Computed values

Q: What does HSE06 give for the (11-20) surface of PbGeTeO6 (space group P312) (10.2 Å film)?
A: The E_surf is 0.9 J m⁻².

Q: What does PBEsol+SOC give for the (001) surface of MnCoGe (space group Pnma) (3.5 Å film)?
A: The E_surf is 2.2 J m⁻².